DFT results

r2SCAN+rVV10 gives AlInCu2Se3S (space group P1, triclinic) a surface area fraction of the dominant form on the equilibrium crystal shape of 14 % and an equilibrium crystal shape (ECS) sphericity Ψ of 0.92.
r2SCAN+D4 gives Bi3Sb2I2F13 (space group Cc) a calculated density of 6.60 g/cc and an energy above the lowest-energy combination of other phases of 32 meV per atom.
r2SCAN+rVV10 predicts that CsAgHg2Si2Te6 (space group P-1) has a shear modulus G of 8 GPa and a Young's modulus (Y) of 20 GPa.
DFT-r2SCAN gives Au2Hf2N (space group P-3m1, trigonal) a calculated density of 15.46 g/cc, an energy above the lowest-energy combination of other phases of 157 meV per atom, a cohesive energy E_c of 5.87 eV per atom and a total DOS at the Fermi energy of 0.69 per eV per atom.